Calculated properties

According to r2SCAN with semicore states, an O atom (bonded to 2 Ga and 1 Zn at 1.83 to 2.06 Å) in low-density amorphous InGaZnO₄ (5.53 g/cm³) (pristine, quenched model 8) (remark: such values missed their lab check; a learned potential made the glass) has a ¹⁷O quadrupole coupling constant (C_Q) of 4.90 MHz.
At the HSE06 ΔSCF on r2SCAN+rVV10 geometries level, a surface O atom (bonded to Si, and to Ta of the adsorbate; 0.1 Å above the adsorbate-free surface's top heavy atom) beside the adsorbed product of the step O-H* + Ta(NMe2)5 → O-Ta(NMe2)4* + HNMe2 on α-cristobalite SiO₂(101) slab with single (Q3) silanols at a coverage of 4.9 nm⁻² (coverage = 0.61/nm2) (remark: its lab check passed, but had no case like this; the product may have lower forms) shows an O 1s core-electron binding energy (CEBE) from the adsorbate-free substrate's vacuum level on a scale anchored to one measured line of 536.00 eV and an O 1s BE shift from the substrate signal of -1.95 eV.